Calculated properties

Task: estimate the DD-PBE0 result for interstitial H at the (-111) twin boundary in monoclinic HfO2 (in charge state +1, with 1.32 nm² of boundary area per solute atom) (remark: not checked against measurements; no finite-size charge correction; the two grains differ in potential).
Answer: segregation energy at the most stable site, relative to an interstitial site in bulk HfO$_{2}$ (negative = favourable) -0.87 eV